Simulation summary

LAK with a full core hole on r2SCAN geometries run on amorphous oxide with a metal composition of In:Ga:Zn = 10:1:1, O atom (neighbours Ga at 1.89 Å (which has 4 O), Zn at 2.17 Å (4 O), In at 2.18 Å (5 O), In at 2.32 Å (5 O); 2.42 Å from the defect) at an O vacancy (charge +2; the missing O was bonded to 2 In, 1 Ga and 1 Zn; nearest metals Zn at 1.9 Å, In at 2.3 Å, In at 2.5 Å, Ga at 2.5 Å and Ga at 3.6 Å) (remark: such values missed their lab check; a learned potential made the glass) finished: shift of the onset of the O K-edge absorption (relative to the same atom without the defect) = 0.00 eV, shift of the centroid of the O K-edge absorption (relative to the same atom without the defect) = -0.34 eV
r2SCAN with half a core hole run on amorphous oxide with a metal composition of In:Ga:Zn = 1:3:2, O atom (of a hydroxyl; neighbours Ga at 1.91 Å (which has 4 O), Ga at 1.95 Å (4 O); H at 0.993 Å; 0.99 Å from the defect) at interstitial H (charge +1; as a hydroxyl; nearest metals Ga at 2.4 Å, Ga at 2.5 Å, Ga at 2.5 Å, Ga at 2.7 Å and In at 3.2 Å) (remark: such values missed their lab check; a learned potential made the glass) finished: shift of the onset of the O K-edge absorption (relative to the same atom without the defect) = 2.00 eV, shift of the centroid of the O K-edge absorption (relative to the same atom without the defect) = 1.38 eV
r2SCAN with half a core hole run on underdense amorphous InGaZnO4 of density 5.53 g/cm³, O atom (of a hydroxyl; neighbours Ga at 1.92 Å (which has 4 O), Zn at 1.96 Å (4 O), Zn at 2.39 Å (5 O); H at 0.974 Å; 0.97 Å from the defect) at interstitial H (charge +1; as a hydroxyl; nearest metals Zn at 2.3 Å, Ga at 2.4 Å, Zn at 2.8 Å, Zn at 2.9 Å and Zn at 3.1 Å) (remark: such values missed their lab check; a learned potential made the glass) finished: shift of the onset of the O K-edge absorption (relative to the same atom without the defect) = 2.13 eV, shift of the centroid of the O K-edge absorption (relative to the same atom without the defect) = 1.16 eV
r2SCAN with half a core hole run on amorphous Ga2O3, O atom (neighbours Ga at 1.83 Å (which has 4 O), Ga at 1.93 Å (4 O), Ga at 2.02 Å (5 O); 2.38 Å from the defect) at an O vacancy (charge 0; the missing O was bonded to 4 Ga; nearest metals Ga at 1.4 Å, Ga at 2.0 Å, Ga at 2.1 Å, Ga at 2.2 Å and Ga at 3.4 Å) (remark: such values missed their lab check; a learned potential made the glass) finished: shift of the onset of the O K-edge absorption (relative to the same atom without the defect) = -0.27 eV, shift of the centroid of the O K-edge absorption (relative to the same atom without the defect) = -0.32 eV
LAK with a full core hole on r2SCAN geometries run on amorphous In-Ga-Zn oxide (In:Ga:Zn = 1:3:6), O atom (of a hydroxyl; neighbours Ga at 1.89 Å (which has 4 O), Zn at 2.00 Å (4 O); H at 0.969 Å; 0.97 Å from the defect) at interstitial H (charge +1; as a hydroxyl; nearest metals Ga at 2.4 Å, Zn at 2.4 Å, Ga at 2.6 Å, In at 2.9 Å and Ga at 3.1 Å) (remark: such values missed their lab check; a learned potential made the glass) finished: shift of the onset of the O K-edge absorption (relative to the same atom without the defect) = 2.13 eV, shift of the centroid of the O K-edge absorption (relative to the same atom without the defect) = 0.88 eV
r2SCAN with a full core hole run on am-In2O3, O atom (of a hydroxyl; neighbours In at 2.23 Å (which has 6 O), In at 2.32 Å (6 O), In at 2.33 Å (6 O); H at 0.970 Å; 0.97 Å from the defect) at interstitial H (charge +1; as a hydroxyl; nearest metals In at 2.5 Å, In at 2.6 Å, In at 2.7 Å, In at 2.8 Å and In at 3.0 Å) (remark: such values missed their lab check; a learned potential made the glass) finished: shift of the onset of the O K-edge absorption (relative to the same atom without the defect) = 1.93 eV, shift of the centroid of the O K-edge absorption (relative to the same atom without the defect) = 0.83 eV
r2SCAN with a full core hole run on amorphous In-Ga oxide (In:Ga = 3:1), O atom (of those within 4 Å) whose 1s level changes most at an O vacancy (charge +2) (remark: such values missed their lab check; a learned potential made the glass; some sites include a lasting rearrangement of the glass) finished: shift of the onset of the O K-edge absorption (relative to the same atom without the defect, mean over the 5 sites where it's bonded to 2 In and 1 Ga) = -0.17 eV, shift of the onset of the O K-edge absorption (relative to the same atom without the defect, mean over the 4 sites where it's bonded to 3 In and 1 Ga) = -0.04 eV, shift of the onset of the O K-edge absorption (relative to the same atom without the defect, mean over the 4 sites where it's bonded to 4 In) = -0.19 eV, shift of the centroid of the O K-edge absorption (relative to the same atom without the defect, mean over 16 sites) = -0.07 eV, shift of the centroid of the O K-edge absorption (relative to the same atom without the defect, lowest of 16 sites) = -0.43 eV, shift of the centroid of the O K-edge absorption (relative to the same atom without the defect, highest of 16 sites) = 0.41 eV
r2SCAN with a full core hole run on amorphous indium gallium oxide with an atomic In:Ga ratio of 1:1, O atom (of a hydroxyl; neighbours In at 2.13 Å (which has 6 O), In at 2.16 Å (5 O), Ga at 2.28 Å (6 O); H at 0.985 Å; 0.99 Å from the defect) at interstitial H (charge +1; as a hydroxyl; nearest metals In at 2.6 Å, Ga at 2.8 Å, In at 2.8 Å, Ga at 3.0 Å and Ga at 3.0 Å) (remark: such values missed their lab check; a learned potential made the glass) finished: shift of the onset of the O K-edge absorption (relative to the same atom without the defect) = 1.94 eV, shift of the centroid of the O K-edge absorption (relative to the same atom without the defect) = 0.75 eV
r2SCAN with half a core hole run on amorphous oxide with a metal composition of In:Ga:Zn = 4:1:1, O atom (of a hydroxyl; neighbours Ga at 1.96 Å (which has 4 O), In at 2.28 Å (5 O), In at 2.35 Å (5 O); H at 0.972 Å; 0.97 Å from the defect) at interstitial H (charge +1; as a hydroxyl; nearest metals Ga at 2.4 Å, In at 2.7 Å, In at 2.7 Å, Ga at 2.9 Å and Ga at 3.1 Å) (remark: such values missed their lab check; a learned potential made the glass) finished: shift of the onset of the O K-edge absorption (relative to the same atom without the defect) = 2.44 eV, shift of the centroid of the O K-edge absorption (relative to the same atom without the defect) = 1.23 eV
r2SCAN with a full core hole run on amorphous oxide with a metal composition of In:Ga:Zn = 3:1:2, O atom (of a hydroxyl; neighbours Ga at 1.91 Å (which has 4 O), Zn at 1.92 Å (4 O); H at 0.988 Å; 0.99 Å from the defect) at interstitial H (charge +1; as a hydroxyl; nearest metals Zn at 2.2 Å, Ga at 2.5 Å, Ga at 2.8 Å, Zn at 2.8 Å and In at 3.0 Å) (remark: such values missed their lab check; a learned potential made the glass) finished: shift of the onset of the O K-edge absorption (relative to the same atom without the defect) = 0.89 eV, shift of the centroid of the O K-edge absorption (relative to the same atom without the defect) = 0.74 eV
r2SCAN with half a core hole run on amorphous oxide with a metal composition of In:Ga:Zn = 2:1:1, O atom (neighbours In at 2.08 Å (which has 6 O), In at 2.15 Å (4 O), In at 2.15 Å (5 O), In at 2.57 Å (5 O); 3.49 Å from the defect) at an O vacancy (charge 0; the missing O was bonded to 4 In; nearest metals In at 1.9 Å, In at 2.2 Å, In at 2.6 Å, In at 2.7 Å and Zn at 3.2 Å) (remark: such values missed their lab check; a learned potential made the glass) finished: shift of the onset of the O K-edge absorption (relative to the same atom without the defect) = 0.10 eV, shift of the centroid of the O K-edge absorption (relative to the same atom without the defect) = -0.03 eV
r2SCAN with a full core hole run on amorphous In-Ga-Zn oxide (In:Ga:Zn = 1:1:4), O atom (neighbours Ga at 1.86 Å (which has 4 O), Zn at 2.07 Å (4 O), Zn at 2.09 Å (4 O), In at 2.19 Å (5 O); 2.15 Å from the defect) at an O vacancy (charge 0; the missing O was bonded to 1 In, 1 Ga and 1 Zn; nearest metals In at 1.9 Å, Zn at 2.0 Å, Ga at 2.0 Å, Zn at 3.2 Å and Zn at 3.3 Å) (remark: such values missed their lab check; a learned potential made the glass; it may ionize in a larger cell) finished: shift of the onset of the O K-edge absorption (relative to the same atom without the defect) = -0.18 eV, shift of the centroid of the O K-edge absorption (relative to the same atom without the defect) = 0.02 eV